Calculated properties

DFT (PBEsol) run on Au2Sb(11-20) slab (P6_3/mmc), 4.2 Å thick film finished: work function = 4.75 eV
DFT (PBEsol) run on TiV2Mo, (110) slab, thickness ~9 Å, Hf replacing the outermost Ti atoms finished: work function = 4.40 eV
DFT-LDA run on LaPdCuSn2 (P21/m), (100) surface, 9.1 Å film finished: work function = 4.30 eV
DFT (r2SCAN) run on iridium(0001) slab (P6_3/mmc), 6.6 Å thick film finished: work function = 5.76 eV; vs measured: Ir (Fm-3m): work function 5.2 eV
DFT (PBEsol) run on BaIrP(001) slab (Cmce), 15.4 Å thick film finished: work function = 4.02 eV
TM run on Sn3Se4(001) slab (C2/m), 12.4 Å thick film finished: work function = 4.86 eV
DFT (PBEsol) run on NbTe2, sheet finished: work function = 5.06 eV
r2SCAN+SOC run on Ti2Ta2C3(001) slab (C2/m), 10.4 Å thick film finished: work function = 3.23 eV
DFT (r2SCAN) run on Sc2Pd2Ga(001) slab (Immm), 11.5 Å thick film finished: work function = 2.74 eV
DFT (r2SCAN) run on UCuGe(11-20) slab (P-6m2), 4.1 Å thick film (remark: doubtful) finished: work function = 3.91 eV
DFT-LDA run on VSnS4 (Imma), (110) surface, 4.9 Å film finished: work function = 5.54 eV
DFT (PBEsol) run on Hf2TiSe6, ultrathin sheet finished: work function = 5.26 eV
DFT-LDA run on Mg3Ir2PdIn3, (10-10) film, about 13 Å thick (on the ordered crystal's own axes) finished: work function = 4.05 eV
DFT (r2SCAN) run on TiRu3Al2 (Cmmm), (010) surface, 19.0 Å film finished: work function = 4.72 eV
DFT-LDA run on Cu2Sb3 (R-3c), (10-11) surface, 8.4 Å film finished: work function = 4.66 eV
BEEF-vdW run on Ni3Cu2Al(0001) slab (P-3m1), 6.2 Å thick film finished: work function = 5.12 eV
HISS run on Co2Zn2Ga (P4/mbm), (100) surface, 8.8 Å film (remark: doubtful) finished: work function = 4.09 eV
DFT (r2SCAN) run on MnP-type NiSi (Pnma), (001) surface, 11.0 Å film finished: work function = 4.50 eV; vs measured: NiSi (Pnma): work function 4.82 eV
DFT (PBEsol) run on Mo2Cr(0001) slab (P-3m1), 5.3 Å thick film finished: work function = 3.92 eV
DFT (PBEsol) run on Sn2Se3 (R-3c), (10-11) surface, 8.7 Å film finished: work function = 5.14 eV
DFT (PBEsol) run on MgAu2AgAl2(11-20) slab (P-3m1), 9.0 Å thick film finished: work function = 4.58 eV
HSE12 run on ZrPtGa2 (Pnma), (001) surface, 14.8 Å film finished: work function = 4.12 eV
DFT (PBEsol) run on PtFeO2 (R-3m), (11-20) surface, 8.3 Å film (remark: doubtful) finished: work function = 4.63 eV
optB88-vdW run on InGa3 (I4/mmm), (100) surface, 4.1 Å film (remark: doubtful) finished: work function = 3.93 eV
r2SCAN+D3(BJ) run on V2RhPd2(101) slab (I4/mmm), 8.0 Å thick film (remark: doubtful) finished: work function = 4.37 eV
r2SCAN+SOC run on Y3PdCu2(101) slab (P4/mmm), 9.8 Å thick film finished: work function = 3.46 eV
DFT (PBEsol) run on Nb4AuSiC2 (P-6m2), (11-20) surface, 7.9 Å film finished: work function = 4.01 eV
DFT (r2SCAN) run on TiNb2Mo3(101) slab (P4/mmm), 12.0 Å thick film finished: work function = 3.62 eV
DFT (r2SCAN) run on MgLaYAl (F-43m), (110) surface, 10.6 Å film finished: work function = 3.43 eV
DFT (PBEsol) run on Mg8La, (110) slab, slab thickness ca. 14 Å, Miller indices {100} in the underlying cubic lattice, Ca substitution at the outermost Mg positions finished: work function = 3.09 eV
hybrid DFT (HSE06) run on ZrTa2NbN4(11-20) slab (P-6m2), 4.5 Å thick film finished: work function = 4.00 eV
DFT (PBEsol) run on FePt3Ga(100) slab (C2/c), 4.4 Å thick film finished: work function = 5.07 eV